First-principles data

Formula	System	Functional	Remark	Result
Zr substituting for Cu at the Σ5 (310)[001] symmetric tilt grain boundary in θ-CuAl2	one solute atom per 0.91 nm²	DFT-PBEsol	not checked against measurements; a lower, rearranged form isn't counted; may depend strongly on the coverage	solute segregation energy to the energetically preferred site from a substitutional site in bulk CuAl2 (negative if bound) -1.13 eV
W substitution for Al at the Al-terminated θ-CuAl2(001) ∥ Ta-terminated WC-type TaN(0001) CSL interface	substitutional at the Al site under greatest compression, 1.08 nm² per solute, 3:15 supercell matching, rotation 15°, in-plane strain in TaN of 0.1% and -3.7%	DFT-r2SCAN	not checked against measurements; an idealized interface, with no sites tried inside the TaN	E_seg vs. substitutional solute in bulk CuAl2 (E_seg < 0: segregation favored) -0.54 eV
Ru substituting for Al at the coincidence interface of Al-terminated θ-CuAl2(001) with Ti(0001)	substituted for Al at a distance of 1.3 Å from the interface, solute areal density 1/(1.08 nm²), lattice-matched with 3:15 surface cells at a relative rotation of 15°, Ti lattice strained 0.1% and -3.6%	DFT-r2SCAN	not checked against measurements; an idealized interface, with no sites tried inside the Ti; the partner has distorted; the host has moments that may be an artifact; the interface was relaxed in a higher electronic state	E_seg vs. substitutional solute in bulk CuAl2 (E_seg < 0: segregation favored) -1.17 eV